Computed values

We ran a mean-field microkinetic model on r²SCAN+rVV10//rev-vdW-DF2 (worse than guessing on published processes) on thermal ALD of MoSi2 on Mo/Si-terminated tetragonal MoSi2(110) from Mo(CO)6, then SiH4 (doses: 10 Pa for 2 s then 100 Pa for 10 s, with 5 s purges) (remark: this model missed its lab check; growth from the precursor alone may be false; the model has no sink for the precursor's carbon, so any that stays limits growth; no growth of MoSi2, with solid SiO2 favoured; that may be false, as this functional puts deposition too far uphill) and found that its net growth per cycle (GPC) of Mo at 200 °C is 0.034 atoms/nm² and its net growth per cycle (GPC) of Si at 200 °C is 0.069 atoms/nm².
We ran a mean-field microkinetic model on r²SCAN+rVV10//rev-vdW-DF2 (worse than guessing on published processes) on thermal ALD of Mo5Si3 on Si-terminated Mo5Si3(110) using MoH2Cp2 and SiH3CH3 dosed in that order (doses: 10 Pa for 2 s then 100 Pa for 10 s, with 5 s purges) (remark: this model missed its lab check; the model has no sink for the precursor's carbon, so any that stays limits growth; no growth of Mo5Si3, with solid C favoured; that may be false, as this functional puts deposition too far uphill) and found that its net growth per cycle (GPC) of Mo at 100 °C is 0.00 atoms/nm², its net growth per cycle (GPC) of Si at 100 °C is 0.00 atoms/nm², its net growth per cycle (GPC) of Mo at 200 °C is 0.00 atoms/nm², its net growth per cycle (GPC) of Si at 200 °C is 0.023 atoms/nm², its net growth per cycle (GPC) of Mo at 300 °C is 0.00 atoms/nm² and its net growth per cycle (GPC) of Si at 300 °C is 0.00 atoms/nm².
We ran a mean-field microkinetic model on RPBE//rev-vdW-DF2 (worse than guessing on published processes) on Mo thermal ALD on Mo(111) (precursor: Mo(allyl)Cp(CO)2, reactant: N2H4) (doses: 10 Pa for 2 s then 100 Pa for 10 s, with 5 s purges) (remark: this model missed its lab check; the precursor already loosens a ligand as it lands; the model has no sink for the precursor's carbon, so any that stays limits growth; saturation is unsure, as dense layers rebuild the surface; no growth of Mo, with solid C favoured; that may be false, as this functional puts deposition too far uphill) and found that its net growth per cycle (GPC) of Mo at 100 °C is 0.00 atoms/nm².